[r2SCAN with HSE06 band edges] C (Fd-3m), substitutional Pd (remark: less sure for a partly filled d or f shell; an unsure finite-size correction; the host's gap may be too narrow): (2+/1+) thermodynamic transition level above the valence band edge = 1.19 eV, (2+/1+) thermodynamic transition level below the conduction band edge = 4.11 eV
[PBEsol] Al8Mo3 (C2/m), N at an interstitial site, cell_angle_beta 101 (remark: not checked against measurements): ΔE_f relative to the most stable N site (Al-rich limit set by E_f = 0 for a native defect) = 0.00 eV, ΔE_f relative to the most stable N site (Mo-rich limit set by E_f = 0 for a native defect) = 0.00 eV, ΔE_f relative to the most stable N site (midpoint chemical potentials) = 0.00 eV
[rev-vdW-DF2] surface step CH2CHCCH* + O* → CHCHCCH* + OH* on the (211) face of rhodium (remark: this method missed its lab check): E_act vs. separately adsorbed reactants = 1.29 eV
[PBEsol on HSE06 geometries] Si, B at an interstitial site, charge 0, spin 1/2, about Cs symmetry, nucleus: Si with 4 Si at 2.35 to 2.36 Å, 5.61 Å from the atom with the most spin, mean of 2 alike (remark: this charge is never the stable one): Voronoi spin population of the atom = 0.020 electrons